First-principles data

[DD-PBE0 on HSE06 geometries] 2H-aluminum nitride, pair made of a substitutional Hf impurity at the Al site and a substitutional Zr impurity at the Al site, charge 0, spin 1, about Cs symmetry, nucleus: Al with 4 N at 1.82 to 1.90 Å, 3.22 Å from the atom with the most spin, mean of 2 alike (remark: the ground state is unsure; the isotropic part lacks core polarization): a_iso(²⁷Al) = 15.0 MHz, ²⁷Al dipolar hyperfine coupling b (A_∥ = a_iso + 2b) = 1.00 MHz
[r2SCAN on HSE06 geometries] alpha-Al2O3 in R-3c, Ca on Al's site next to Ga on Al's site, charge 0, spin 1/2, about C1 symmetry, nucleus: Al with 6 O at 1.81 to 2.03 Å, 2.0 Å from the atom with the most spin (remark: the isotropic part lacks core polarization): a_iso(²⁷Al) = -12.7 MHz, ²⁷Al dipolar hyperfine coupling b (A_∥ = a_iso + 2b) = -0.50 MHz